NiAuSn3 (space group P21/c) was studied in r2SCAN meta-GGA, where its calculated band gap equals 0.00 eV.

Within r2SCAN meta-GGA, a (11-20) slab of SnAuBa (space group P-6m2) (7.3 Å thick) is found to have a calculated band gap of 0.00 eV.